CaGd$_{4}$Pd$_{2}$Zn (I4/mcm) | PBE+U | average volume per atom 26.2 A^3/atom